HfRu2P2 (I4/mmm, #139) was studied in r2SCAN meta-GGA, where its formation enthalpy equals -0.85 eV/atom. Hg2Zn4S3Se3 (P3m1) was studied in SOGGA, where its formation enthalpy equals -0.49 eV/atom. Rb2AcYTe3S (Pm, #6) was studied in r2SCAN meta-GGA, where its formation enthalpy equals -1.79 eV/atom. Within r²SCAN+rVV10, Ba6SSe3Te2 (C2/m, #12) (remark: doubtful: it includes the strain energy of another functional's geometry) is found to have a formation enthalpy of -2.29 eV/atom. IrInS (Pmn21, #31) was studied in MACE-MPA-0 (machine-learned potential) (remark: doubtful: it relaxed to a cell whose proportions differ from the given one's by over 8%), where its formation enthalpy equals -0.23 eV/atom. Within r2SCAN meta-GGA, GeO2 (Pnma, #62) is found to have a formation enthalpy of -1.75 eV/atom. Experiment gives GeO2 (phase not stated) a formation enthalpy of -580 kJ/mol (298 K). CsInMo2O8 (P-3m1) was studied in GGA-PBEsol, where its formation enthalpy equals -2.01 eV/atom. Within SCAN, BeZn3Se2STe (Cm, #8) (remark: doubtful: it includes the strain energy of another functional's geometry) is found to have a formation enthalpy of -0.73 eV/atom. Within DFT-LDA, BaZnCO3F2 (P63/m, #176) (remark: doubtful: it includes the strain energy of another functional's geometry) is found to have a formation enthalpy of -2.65 eV/atom. Within MACE-MPA-0 (machine-learned potential), V2MoCr (F-43m, #216) is found to have a formation enthalpy of -0.07 eV/atom. Ta2WGe6 (C222) was studied in GGA-PBEsol, where its formation enthalpy equals -0.20 eV/atom. Within HSE06 hybrid DFT, LaAgPt2Tl2 (Cccm, #66) is found to have a formation enthalpy of -0.35 eV/atom. SrMgPdZn (R3m, #160) was studied in BEEF-vdW, where its formation enthalpy equals -0.45 eV/atom. Within DFT-LDA, Fe2Co2Al (R-3m, #166) (remark: doubtful: it includes the strain energy of another functional's geometry) is found to have a formation enthalpy of -0.19 eV/atom. Hf2ZrMoC4 (Pmmm, #47) was studied in r2SCAN meta-GGA, where its formation enthalpy equals -0.81 eV/atom. SrMg2PtZn (I4mm) was studied in r2SCAN meta-GGA, where its formation enthalpy equals -0.53 eV/atom. Within SevenNet-l3i5 (machine-learned potential), Fe2CoIr6 (P-31m, #162) is found to have a formation enthalpy of 0.04 eV/atom. CaPdAl6 (P4/mmm, #123) was studied in DFT-LDA, where its formation enthalpy equals -0.41 eV/atom. AgYTe2 (R3m, #160) was studied in PET-OMat-S (machine-learned potential), where its formation enthalpy equals -0.75 eV/atom. Within MACE-MPA-0 (machine-learned potential), CaNiC2 (Amm2, #38) is found to have a formation enthalpy of -0.18 eV/atom. Within DFT-LDA, Pd5Hg (Cmmm, #65) is found to have a formation enthalpy of -0.11 eV/atom. Within r2SCAN meta-GGA, Cd3AlGa2Sb3Te3 (Cm, #8) is found to have a formation enthalpy of -0.37 eV/atom. Within r2SCAN meta-GGA, RbIr2As2 (I4/mmm, #139) is found to have a formation enthalpy of -0.55 eV/atom. Zr2Ti2PbSn (I4mm, #107) was studied in WC (remark: doubtful: it includes the strain energy of another functional's geometry), where its formation enthalpy equals -0.36 eV/atom. Zn3Ge (Pm-3m, #221) was studied in WC, where its formation enthalpy equals 0.13 eV/atom. BiSbS2Te (P2/m) was studied in DFT-LDA, where its formation enthalpy equals -0.22 eV/atom. Cu4Zn2Si2Se5S3 (P1, #1) was studied in PET-OMat-S (machine-learned potential), where its formation enthalpy equals -0.46 eV/atom. Within optB86b-vdW, Sr2CuO4 (I4/mmm) is found to have a formation enthalpy of -2.06 eV/atom. Sr2LaBiO6 (R-3, #148) was studied in r2SCAN meta-GGA, where its formation enthalpy equals -2.58 eV/atom. Within HSE06 hybrid DFT, BaNiPF (P4/nmm, #129) is found to have a formation enthalpy of -2.01 eV/atom. Ga2PSb (Pmn21, #31) was studied in r2SCAN meta-GGA, where its formation enthalpy equals -0.30 eV/atom. Within rev-vdW-DF2, SrAl2Po4 (I422, #97) is found to have a formation enthalpy of -0.62 eV/atom.